Simulation summary

## Cu [Fm-3m], solute Mg on the (111) surface, unreconstructed, with the A step (close-packed, with a square microfacet), on the vicinal (557) surface with terraces 12.4 Å wide, one Mg per 7.6 Å of step
DFT (PBEsol) results
remark: the same calculation in r2SCAN+rVV10 missed its lab check
terrace-to-step segregation energy (lowest-energy site on each, positive for enrichment at steps): 0.21 eV
change in step energy per unit length on moving Mg from the terrace to the step: -28 meV/Å
log₁₀ of the step/terrace Boltzmann population ratio per site at 25 °C (lowest-energy site of each, dilute limit): 3.6
log₁₀ of the step/terrace Boltzmann population ratio per site at 200 °C (lowest-energy site of each, dilute limit): 2.3
log₁₀ of the step/terrace Boltzmann population ratio per site at 400 °C (lowest-energy site of each, dilute limit): 1.6